A surface Pt atom (bonded to H and 9 Pt; level with the adsorbate-free surface's top heavy atom; one of 2 alike) beside reacted SiH(NMe2)3 (split into C6H18N3Si (on Pt) and H (on Pt)) on bare Pt(111) surface (at a coverage of 0.94/nm²) was studied in RPBE ΔSCF on r2SCAN+rVV10 geometries (remark: its lab check passed, but had no case like this; other products may be lower), where its BE(Pt 4f7/2) relative to the Fermi edge with single-line experimental calibration equals 70.87 eV and its Pt 4f7/2 core-level shift with respect to the substrate line equals -0.19 eV.